DFT results

Ta2MnCo (Fm-3m, no. 225) by r2SCAN meta-GGA → average Bader volume of Ta 14.6 Å^3, average Bader volume of Mn 14.3 Å^3, average Bader volume of Co 13.6 Å^3
Y3Cu (Immm, no. 71) by r2SCAN meta-GGA → average Bader volume of Y 23.5 Å^3, average Bader volume of Cu 32.8 Å^3
Zr6IrN4 (Cmcm, no. 63) by r2SCAN meta-GGA → average Bader volume of Zr 13.0 Å^3, average Bader volume of Ir 27.8 Å^3, average Bader volume of N 12.9 Å^3
Cd2RhF8 (C2/m, no. 12) by r2SCAN meta-GGA → average Bader volume of Cd 13.5 Å^3, average Bader volume of Rh 10.4 Å^3, average Bader volume of F 13.2 Å^3
BaCdSbH (P4/nmm, no. 129) by r²SCAN+rVV10 → average Bader volume of Ba 27.3 Å^3, average Bader volume of Cd 22.7 Å^3, average Bader volume of Sb 37.7 Å^3, average Bader volume of H 12.2 Å^3
TiNi6Al (P4/mmm) by r2SCAN meta-GGA → average Bader volume of Ti 8.7 Å^3, average Bader volume of Ni 12.6 Å^3, average Bader volume of Al 5.1 Å^3
Zr2CoNi6 (C2/m, no. 12) by r2SCAN meta-GGA → average Bader volume of Zr 13.0 Å^3, average Bader volume of Co 12.0 Å^3, average Bader volume of Ni 12.7 Å^3
Sc3RhGaAl2Sn2 (Amm2) by r2SCAN meta-GGA → average Bader volume of Sc 12.2 Å^3, average Bader volume of Rh 29.8 Å^3, average Bader volume of Ga 18.8 Å^3, average Bader volume of Al 10.8 Å^3, average Bader volume of Sn 33.8 Å^3
Fe2HfIn (Pmma, no. 51) by r2SCAN meta-GGA → average Bader volume of Fe 13.6 Å^3, average Bader volume of Hf 16.4 Å^3, average Bader volume of In 23.4 Å^3
C10H10ClN3O2S (Cc, no. 9) by r²SCAN+rVV10 → average Bader volume of C 10.5 Å^3, average Bader volume of H 5.7 Å^3, average Bader volume of O 18.2 Å^3, average Bader volume of N 13.4 Å^3, average Bader volume of S 5.2 Å^3, average Bader volume of Cl 29.4 Å^3
TiV5Mo2 (I4/mmm, no. 139) by r2SCAN meta-GGA → average Bader volume of Ti 11.0 Å^3, average Bader volume of V 12.8 Å^3, average Bader volume of Mo 19.7 Å^3
La10Sn3Te3 (P-62m, no. 189) by r2SCAN meta-GGA → average Bader volume of La 29.2 Å^3, average Bader volume of Sn 41.4 Å^3, average Bader volume of Te 39.1 Å^3
C24H24N2O8 (P-1, no. 2) by r²SCAN+rVV10 → average Bader volume of C 9.0 Å^3, average Bader volume of H 5.5 Å^3, average Bader volume of O 16.5 Å^3, average Bader volume of N 13.0 Å^3
CaAu2Bi (Amm2, no. 38) by r2SCAN meta-GGA → average Bader volume of Ca 14.0 Å^3, average Bader volume of Au 27.6 Å^3, average Bader volume of Bi 28.6 Å^3
Ca5Ag2Sn (I4/mcm, no. 140) by r2SCAN meta-GGA → average Bader volume of Ca 17.6 Å^3, average Bader volume of Ag 43.8 Å^3, average Bader volume of Sn 65.1 Å^3
Mg(H2PO2)2·6H2O (P42/nmc, no. 137) by r²SCAN+rVV10 → average Bader volume of Mg 4.5 Å^3, average Bader volume of H 3.8 Å^3, average Bader volume of P 4.9 Å^3, average Bader volume of O 18.0 Å^3